| compound | space group | case | functional | remark | result |
|---|---|---|---|---|---|
| amorphous InGaZnO4 with a low mass density of 5.24 g cm⁻³ | - | In atom (with a share of the trapped electrons; neighbours O at 2.06, 2.11 and 2.13 Å; nearest metal In at 2.86 Å; 5.0 Å from the defect) at interstitial H (charge -1; as a hydroxyl; nearest metals Zn at 2.4 Å, In at 2.6 Å, In at 3.0 Å, Ga at 3.2 Å and Ga at 3.2 Å) | r²SCAN ΔSCF | not checked against measurements; a learned potential made the glass; metals trap two of the electrons, and in HSE06 such forms are almost never as stable as charge +1; includes a lasting rearrangement of the glass; without the cell's charged background, about 0.2 eV higher per unit of positive charge | core-level In 3d binding-energy shift (relative to its element's mean in the defect-free film) -0.06 eV |
| amorphous In-Ga-Zn-O (In:Ga:Zn = 3:1:2) | - | In atom (neighbours O at 2.07, 2.08 and 2.12 Å; H at 1.76 Å; nearest metal Ga at 3.28 Å; 1.76 Å from the defect) at an O vacancy holding two H (charge +2; as one H on metal and a hydroxyl; the missing O was bonded to 2 In and 1 Ga; nearest metals In at 2.1 Å, In at 2.4 Å, Ga at 2.4 Å, Ga at 3.2 Å and Zn at 3.5 Å) | r²SCAN ΔSCF | not checked against measurements; a learned potential made the glass; without the cell's charged background, about 0.2 eV higher per unit of positive charge | core-level In 3d binding-energy shift (relative to its element's mean in the defect-free film) 0.46 eV |
| amorphous In-Ga-Zn-O (In:Ga:Zn = 5:1:3) | - | In atom (neighbours O at 2.04, 2.10, 2.17, 2.29 and 2.34 Å; nearest metal Zn at 3.05 Å; 2.49 Å from the defect) at interstitial H (charge +1; as a hydroxyl; nearest metals In at 2.5 Å, In at 2.6 Å, In at 2.7 Å, In at 2.7 Å and In at 3.0 Å) | LAK ΔSCF on r²SCAN geometries | not checked against measurements; a learned potential made the glass; without the cell's charged background, about 0.2 eV higher per unit of positive charge | core-level In 3d binding-energy shift (relative to its element's mean in the defect-free film) 0.84 eV |
| amorphous oxide of In and Zn in the atomic ratio 5:1 | - | In atom (neighbours O at 2.10, 2.10, 2.15 and 2.19 Å; H at 1.87 Å; nearest metal Zn at 2.92 Å; 1.87 Å from the defect) at interstitial H (charge -1; as H on metal; nearest metals In at 1.9 Å, In at 2.0 Å, In at 2.2 Å, In at 3.2 Å and Zn at 3.3 Å) | LAK ΔSCF on r²SCAN geometries | not checked against measurements; a learned potential made the glass; usually not the lowest form at this charge; without the cell's charged background, about 0.2 eV higher per unit of positive charge | core-level In 3d binding-energy shift (relative to its element's mean in the defect-free film) 0.19 eV |
| amorphous In-Ga-Zn-O (In:Ga:Zn = 2:1:1) | - | In atom (with a share of the trapped electrons; neighbours O at 2.09, 2.13, 2.21 and 2.22 Å; nearest metal In at 2.84 Å; 2.54 Å from the defect) at interstitial H (charge -1; as a hydroxyl; nearest metals Ga at 2.4 Å, In at 2.5 Å, In at 2.6 Å, Zn at 2.7 Å and In at 3.0 Å) | HSE06 ΔSCF on r²SCAN geometries | not checked against measurements; a learned potential made the glass; it may ionize in a larger cell; metals trap two of the electrons, and in HSE06 such forms are almost never as stable as charge +1; without the cell's charged background, about 0.2 eV higher per unit of positive charge | core-level In 3d binding-energy shift (relative to its element's mean in the defect-free film) -0.18 eV |
| amorphous In-Ga-Zn-O (In:Ga:Zn = 4:1:1) | - | In atom (with a share of the trapped electrons; neighbours O at 2.16, 2.22, 2.25, 2.27 and 2.61 Å; nearest metal In at 2.73 Å; 5.83 Å from the defect) at an O vacancy holding one H (charge -1; as H on metal; the missing O was bonded to 3 In and 1 Zn; nearest metals Zn at 1.6 Å, In at 2.1 Å, In at 2.2 Å, In at 3.6 Å and In at 3.7 Å) | HSE06 ΔSCF on r²SCAN geometries | not checked against measurements; a learned potential made the glass; it may ionize in a larger cell; metals trap two of the electrons, and in HSE06 such forms are almost never as stable as charge +1; includes a lasting rearrangement of the glass; without the cell's charged background, about 0.2 eV higher per unit of positive charge | core-level In 3d binding-energy shift (relative to its element's mean in the defect-free film) -0.23 eV |
| bixbyite diindium trioxide | Ia-3 | point defect Al_{In}, charge 0, on the In site with 6 O at 2.18 Å, atom: In with 6 O at 2.17 to 2.20 Å, 5.1 Å from the defect | PBEsol ΔSCF on r²SCAN geometries | such values missed their lab check, which had only other elements | core-level In 3d binding-energy shift (relative to the same site in the perfect crystal) 0.04 eV; core-level In 3d binding-energy shift (relative to the mean over In's sites in the perfect crystal) 0.00 eV |
| amorphous In-Ga-Zn-O (In:Ga:Zn = 1:1:2) | - | In atom (neighbours O at 2.03, 2.05, 2.05 and 2.09 Å; nearest metal In at 3.27 Å; 2.46 Å from the defect) at an O vacancy (charge +2; the missing O was bonded to 2 In and 1 Ga; nearest metals In at 2.2 Å, Ga at 2.5 Å, In at 2.5 Å, Zn at 3.4 Å and In at 3.9 Å) | HSE06 ΔSCF on r²SCAN geometries | not checked against measurements; a learned potential made the glass; includes a lasting rearrangement of the glass; without the cell's charged background, about 0.2 eV higher per unit of positive charge | core-level In 3d binding-energy shift (relative to its element's mean in the defect-free film) -0.16 eV |